Simulation summary

Crystal	Space group	Method	Calculated electronic band gap [eV]
AgIn₂SbTe₂	Cmc2₁, No. 36	hybrid DFT (HSE06)	0.4